Benchmark for Lu2Ru2O7 (Fd-3m)

Lattice constant a. Experiment gives 10.103 Å (pyrochlore). Calculations give 10.05 Å with r2SCAN.